DFT results

r²SCAN predicts that bcc Mo symmetric tilt Σ9 (221)/[1-10] GB with N solute (ground-state interstitial site, Γ = 1/0.89 atoms/nm²) (remark: this method missed its lab check) has a ΔE_seg from a bulk Mo interstitial site (negative = attractive) of -2.38 eV.